{"compound": "ordered Hf₀.₅Zr₀.₅Ge", "space_group": "Pmc2₁, #26", "method": "PET-OMat-S (machine-learned potential)", "E_form [eV/atom]": -0.72}
{"compound": "LaBi₂Sb₂", "space_group": "Cmcm, #63", "method": "r²SCAN", "remark": "doubtful: it includes the strain energy of another functional's geometry", "E_form [eV/atom]": -0.48}
{"compound": "Zn₃Ga₂Ge₃N₈", "space_group": "P-4, #81", "method": "r2SCAN+rVV10", "E_form [eV/atom]": -0.43}
{"compound": "TaPt₂Si₃", "space_group": "Pmc2₁, #26", "method": "r²SCAN", "E_form [eV/atom]": -0.63}
{"compound": "AuBi", "space_group": "Fddd, #70", "method": "PET-MAD-S 1.6 (machine-learned potential)", "E_form [eV/atom]": 0.04}
{"compound": "Sc₂AgGa₂", "space_group": "C2/m, #12", "method": "MACE-MPA-0 (machine-learned potential)", "E_form [eV/atom]": -0.49}
{"compound": "Cs₂AgBiCl₆", "space_group": "I4/m, #87", "method": "PET-OMAD-S (machine-learned potential)", "E_form [eV/atom]": -1.39}
{"compound": "Hf₂Zr₂CN", "space_group": "Cmmm, #65", "method": "GAM", "remark": "doubtful: it includes the strain energy of another functional's geometry", "E_form [eV/atom]": -0.53}
{"compound": "Rb₂AgTaS₄", "space_group": "Fddd, #70", "method": "r2SCAN+SOC", "remark": "doubtful: it includes the strain energy of another functional's geometry", "E_form [eV/atom]": -1.25}
{"compound": "Ba3Zr2PbO9", "space_group": "P-3m1", "method": "PBEsol", "E_form [eV/atom]": -2.89}
{"compound": "NbMo8", "space_group": "I4/mmm", "method": "HSE06", "remark": "doubtful: it includes the strain energy of another functional's geometry", "E_form [eV/atom]": -0.04}
{"compound": "MgRuGa₂", "space_group": "P2₁/c, #14", "method": "PBEsol", "E_form [eV/atom]": -0.34}
{"compound": "LaInO₃", "space_group": "P6₃/mmc, #194", "method": "HSE06", "E_form [eV/atom]": -2.59}
{"compound": "Ca₄Pd₂CuAgP₄", "space_group": "Imm2, #44", "method": "r²SCAN", "E_form [eV/atom]": -1.02}
{"compound": "Ta₃TiVC₅", "space_group": "I4mm, #107", "method": "PET-OMAD-S (machine-learned potential)", "E_form [eV/atom]": -0.72}
{"compound": "Sc₆Ir₅Pt", "space_group": "Cmmm, #65", "method": "mBEEF", "remark": "doubtful: it includes the strain energy of another functional's geometry", "E_form [eV/atom]": -1.08}
{"compound": "Pd5Se", "space_group": "C2/m", "method": "LDA", "remark": "doubtful: it includes the strain energy of another functional's geometry", "E_form [eV/atom]": -0.05}
{"compound": "ScTi3Co8", "space_group": "R3m", "method": "HSE06", "remark": "doubtful: it includes the strain energy of another functional's geometry", "E_form [eV/atom]": 0.28}
{"compound": "InGeGaTe3", "space_group": "P3m1", "method": "MACE-MPA-0 (machine-learned potential)", "E_form [eV/atom]": -0.22}
{"compound": "L10 VRh", "method": "WC", "remark": "doubtful: it includes the strain energy of another functional's geometry", "E_form [eV/atom]": -0.38}
{"compound": "Ag₆Cu", "space_group": "R-3, #148", "method": "r²SCAN", "E_form [eV/atom]": 0.06}
{"compound": "Ir2Si", "space_group": "Pnma", "method": "PBEsol", "E_form [eV/atom]": -0.51}
{"compound": "Ca2Sr6NiPd", "space_group": "Amm2", "method": "MACE-MPA-0 (machine-learned potential)", "E_form [eV/atom]": -0.15}
{"compound": "ordered BeSn₀.₅Si₀.₅SbAs", "space_group": "P1, #1", "method": "HSE06", "E_form [eV/atom]": -0.12}
{"compound": "Y₆AsS₅", "space_group": "C2/m, #12", "method": "r²SCAN", "E_form [eV/atom]": -2.24}
{"compound": "RbMnBr₃", "space_group": "P6₃/mmc, #194", "method": "PBEsol", "remark": "not the ground state", "E_form [eV/atom]": -1.28}
{"compound": "Au₅Ag", "space_group": "Cmmm, #65", "method": "r²SCAN", "E_form [eV/atom]": -0.04}
{"compound": "Sc₂Mo₂C₃", "space_group": "C2/m, #12", "method": "r²SCAN", "E_form [eV/atom]": -0.58}
{"compound": "HfV₂B₆", "space_group": "P6/mmm, #191", "method": "mBEEF", "remark": "doubtful: it includes the strain energy of another functional's geometry", "E_form [eV/atom]": -0.75}
{"compound": "BaCaSn", "space_group": "Pnma", "method": "HSE06", "E_form [eV/atom]": -0.77}
{"compound": "ordered LuSe₀.₇₅S₀.₂₅", "space_group": "Pm-3m, #221", "method": "PET-MAD-S 1.6 (machine-learned potential)", "E_form [eV/atom]": -1.89}
{"compound": "NaSiGe₅", "space_group": "Cmc2₁, #36", "method": "MACE-MPA-0 (machine-learned potential)", "remark": "doubtful: it relaxed to a cell whose proportions differ from the given one's by over 8%", "E_form [eV/atom]": -0.01}